| compound | symmetry | method | volume per atom [Å^3/atom] |
|---|---|---|---|
| InCuPtY | F4̄3m | r²SCAN | 19 |
| MnNiSb6 | C2/m | r²SCAN | 26 |
| K₃PH₆ | Cmc2₁ | r²SCAN | 19 |
| Fr₂PBr₅ | I4mm | r2SCAN+rVV10 | 39 |
| Au₃Ag₂Pd₄ | C2/m | r²SCAN | 16 |
| PaCs₂I₄Br₂ | C2/m | r2SCAN+rVV10 | 43 |
| Sn₃V₁₂P | Pmmm | r²SCAN | 15 |
| UCe₂CsS₈ | P1̄ | r2SCAN+rVV10 | 28 |
| Cu₂MgBa | P6₃/mmc | r²SCAN | 25 |
| Y4As2PTe | P2/m | r2SCAN+rVV10 | 25 |
| Ni₉La₂Ba | R3̄m | r²SCAN | 15 |
| ReCsO₂F₄ | P4̄2₁m | r2SCAN+rVV10 | 22 |